Simulation summary

r2SCAN+D3(BJ) run on SiSn (space group P3m1), Mg substituting for Sn (site 4 of 6), 1 in 18 finished: density of states N(E) averaged over approximately E_F ± 0.4 eV = 0.134 states/eV per atom
PW91 run on ScVSi2S2 (space group P4mm) finished: density of states N(E) averaged over approximately E_F ± 0.4 eV = 0.457 states/eV per atom
PBE run on PtPdSi2 (space group P2_1/m) finished: density of states N(E) averaged over approximately E_F ± 0.4 eV = 0.262 states/eV per atom
PBE run on Co2PBr (space group P-6m2), Fe_Co center, with 25% iron finished: density of states N(E) averaged over approximately E_F ± 0.4 eV = 0.857 states/eV per atom, spin polarization near the Fermi level = -24.83 %, highest spin moment of any atom = 2.082 μ_B
r2SCAN run on RhAl3 (space group P4/mmm), Ni_Rh center, 1-in-8 replacement finished: density of states N(E) averaged over approximately E_F ± 0.4 eV = 0.381 states/eV per atom
PBEsol run on InAl3N3As (space group P3m1), Sn_In center, biaxially strained by +3% in the ordered crystal's own (0001) plane, 1 out of 4 finished: density of states N(E) averaged over approximately E_F ± 0.4 eV = 0.138 states/eV per atom
PBEsol run on Ir3SnO8 (space group P2/m), neutral H_i center, 24-atom host supercell finished: density of states N(E) averaged over approximately E_F ± 0.4 eV = 0.359 states/eV per atom
AM05 run on cubic LaTiO3 (space group Pm-3m) finished: density of states N(E) averaged over approximately E_F ± 0.4 eV = 0.460 states/eV per atom
rev-vdW-DF2 run on TiSnSSe3 (space group Pm) finished: density of states N(E) averaged over approximately E_F ± 0.4 eV = 0.351 states/eV per atom
r2SCAN run on ordered Si0.5Ge0.375Sn0.125 (space group Cm) finished: density of states N(E) averaged over approximately E_F ± 0.4 eV = 0.085 states/eV per atom
LDA run on AlB2-type ZrB2, neutral B_i center, 24-atom host supercell finished: density of states N(E) averaged over approximately E_F ± 0.4 eV = 0.152 states/eV per atom
PW91 run on BaHgPb (space group C2/m), Sr substituting for Ba, 25% Sr finished: density of states N(E) averaged over approximately E_F ± 0.4 eV = 0.351 states/eV per atom
PBEsol run on SrAu5 (space group P6/mmm), neutral Au vacancy (8-fold site), 36-atom cell finished: density of states N(E) averaged over approximately E_F ± 0.4 eV = 0.350 states/eV per atom
LDA (VWN) run on ordered Hf0.6Zr0.4N (space group Immm) finished: density of states N(E) averaged over approximately E_F ± 0.4 eV = 0.302 states/eV per atom
r2SCAN run on WNbS2Se2 (space group P-6m2), As substituting for Se, 12.5% As finished: density of states N(E) averaged over approximately E_F ± 0.4 eV = 0.397 states/eV per atom
r2SCAN+SOC run on NbWMo (space group P3m1), Pb_Nb center, 1-in-9 replacement finished: density of states N(E) averaged over approximately E_F ± 0.4 eV = 0.530 states/eV per atom